DFT results

At the optB88-vdW//rev-vdW-DF2 level, N2H4* → NH2NH* + H* on Ru(0001) at a TMM precoverage of 2.0 nm⁻² (1.02 nm² cell, tmm: trimethylenemethane) (remark: the same calculation in rev-vdW-DF2 missed its lab check on clean surfaces' barriers; any barrier to entering the layer is left out) shows a saddle-point energy with respect to the gaseous reactant of -0.53 eV.